{"compound": "3C-SiC", "system": "silicon vacancy paired with oxygen incorporated on the carbon sublattice, 3C polytype, charge -1, spin 1/2, about Cs symmetry, nucleus: C with 4 Si at 1.88 to 1.91 Å, 2.94 Å from the atom with the most spin, mean of 2 alike", "method": "HSE06", "smallest-magnitude principal value of the ¹³C hyperfine tensor [MHz]": 13.2, "intermediate-magnitude principal value of the ¹³C hyperfine tensor [MHz]": 13.4, "A(¹³C) principal value (largest in magnitude) [MHz]": 24.8, "part of the ¹³C hyperfine constant a_iso due to core-electron spin polarization [MHz]": -3.74}